crystal, case, functional, remark, result
non-crystalline In-Ga oxide of metal composition In:Ga = 1:2, "O atom (bonded to 2 In and 1 Ga; 2.88 Å from the defect) at an O vacancy holding one H (charge +1; as H on metal; the missing O was bonded to 2 In and 2 Ga; nearest metals Ga at 1.9 Å, In at 2.1 Å, In at 2.3 Å, Ga at 2.5 Å and Ga at 3.7 Å)", r2SCAN, such values missed their lab check; a learned potential made the glass; the structure isn't a minimum in HSE06, quadrupole coupling C_Q of ¹⁷O 5.63 MHz; field-gradient asymmetry η 0.55
non-crystalline In-Ga oxide of metal composition In:Ga = 1:1, "O atom (bonded to 3 In and 1 Ga at 1.99 to 2.26 Å) (the lower in coupling of 2 such), defect-free, quenched sample 6", r2SCAN with semicore states, such values missed their lab check; a learned potential made the glass, quadrupole coupling C_Q of ¹⁷O -1.92 MHz
amorphous oxide with a metal composition of In:Ga:Zn = 2:3:1, "O atom (bonded to 3 In; 2.80 Å from the defect) at interstitial H (charge -1; as H on metal; nearest metals Ga at 1.6 Å, In at 2.0 Å, Zn at 3.0 Å, Ga at 3.1 Å and In at 3.5 Å)", r2SCAN, such values missed their lab check; a learned potential made the glass; usually not the lowest form at this charge; includes a lasting rearrangement of the glass, quadrupole coupling C_Q of ¹⁷O 4.36 MHz; field-gradient asymmetry η 0.31
non-crystalline Ga-Zn oxide of metal composition Ga:Zn = 2:1, "O atom (bonded to 2 Ga and 1 Zn; 3.11 Å from the defect) at an O vacancy holding one H (charge -1; as H on metal; the missing O was bonded to 2 Ga and 1 Zn; nearest metals Zn at 1.8 Å, Ga at 1.8 Å, Ga at 2.4 Å, Ga at 3.0 Å and Ga at 3.2 Å)", LAK on r2SCAN geometries, such values missed their lab check; a learned potential made the glass; it may ionize in a larger cell; metals trap two of the electrons, quadrupole coupling C_Q of ¹⁷O -4.12 MHz
non-crystalline Ga-Zn oxide of metal composition Ga:Zn = 1:2, "O atom (bonded to 2 Ga and 2 Zn at 1.83 to 2.15 Å), defect-free, quenched sample 5", LAK on r2SCAN geometries, such values missed their lab check; a learned potential made the glass, quadrupole coupling C_Q of ¹⁷O 2.53 MHz
amorphous oxide with a metal composition of In:Ga:Zn = 1:4:1, "O atom (bonded to 1 In, 2 Ga and 1 Zn; 2.54 Å from the defect) at interstitial H (charge -1; as H on metal; nearest metals Ga at 1.6 Å, Ga at 1.6 Å, Ga at 2.5 Å, Ga at 3.1 Å and Ga at 3.3 Å)", r2SCAN, such values missed their lab check; a learned potential made the glass; usually not the lowest form at this charge; includes a lasting rearrangement of the glass, quadrupole coupling C_Q of ¹⁷O -2.72 MHz; field-gradient asymmetry η 0.28
amorphous oxide with a metal composition of In:Ga:Zn = 3:1:1, "O atom (bonded to 1 In and 2 Ga at 1.96 to 2.11 Å), defect-free, quenched sample 8", LAK on r2SCAN geometries, such values missed their lab check; a learned potential made the glass, quadrupole coupling C_Q of ¹⁷O 4.28 MHz
non-crystalline In-Ga oxide of metal composition In:Ga = 2:1, "O atom (bonded to 3 In and 1 Ga; 2.71 Å from the defect) at interstitial H (charge -1; as H on metal; nearest metals Ga at 1.7 Å, In at 2.2 Å, In at 2.8 Å, Ga at 2.9 Å and Ga at 3.1 Å)", LAK on r2SCAN geometries, such values missed their lab check; a learned potential made the glass; the structure isn't a minimum in HSE06; usually not the lowest form at this charge, quadrupole coupling C_Q of ¹⁷O -3.01 MHz
non-crystalline In-Zn oxide of metal composition In:Zn = 1:2, "O atom (bonded to 4 In; 2.50 Å from the defect) at interstitial H (charge -1; as H on metal; nearest metals Zn at 1.7 Å, Zn at 2.0 Å, In at 2.0 Å, In at 2.8 Å and Zn at 3.3 Å)", r2SCAN, such values missed their lab check; a learned potential made the glass; it may ionize in a larger cell; usually not the lowest form at this charge, quadrupole coupling C_Q of ¹⁷O -1.39 MHz; field-gradient asymmetry η 0.67
amorphous phase of InGaZnO4 (3 K/ps quench), "O atom (bonded to 1 In, 1 Ga and 2 Zn; 3.68 Å from the defect) at an O vacancy holding one H (charge -1; as H on metal; the missing O was bonded to 1 In, 1 Ga and 2 Zn; nearest metals Zn at 1.3 Å, Ga at 1.9 Å, Zn at 1.9 Å, In at 2.6 Å and Ga at 3.2 Å)", HSE06 on r2SCAN geometries, "such values missed their lab check; a learned potential made the glass; it may ionize in a larger cell; metals trap two of the electrons, and in HSE06 such forms are almost never as stable as charge +1", quadrupole coupling C_Q of ¹⁷O -4.04 MHz
amorphous oxide with a metal composition of In:Ga:Zn = 3:2:1, "O atom (bonded to 2 Ga and 1 Zn; 2.89 Å from the defect) at an O vacancy (charge 0; the missing O was bonded to 1 In and 2 Ga; nearest metals Ga at 1.5 Å, In at 1.9 Å, Ga at 2.2 Å, Ga at 3.4 Å and Ga at 3.5 Å)", HSE06 on r2SCAN geometries, such values missed their lab check; a learned potential made the glass, quadrupole coupling C_Q of ¹⁷O 5.56 MHz
amorphous Ga-Zn oxide (Ga:Zn = 1:1), "O atom (bonded to 1 Ga and 3 Zn at 1.89 to 2.02 Å), defect-free, quenched sample 8", r2SCAN with semicore states, such values missed their lab check; a learned potential made the glass, quadrupole coupling C_Q of ¹⁷O -2.63 MHz